First-principles data

Within r²SCAN+rVV10, AlMe3 adsorbed on hydroxylated tetragonal SrTiO3(001), SrO-ended, with 3.3 OH that bridge two Sr and 3.3 lattice OH per nm² (coverage 0.83 per nm², intact) (remark: the real surface's reconstruction is left out; the surface is metastable, as it has a lower form; a bond of the surface opens) is found to have a shortest C(adsorbate)-Sr(surface) bond length of 2.87 Å, a shortest Al(adsorbate)-O(surface) bond length of 1.80 Å and a largest change in Al–C bond distance upon adsorption of 0.063 Å.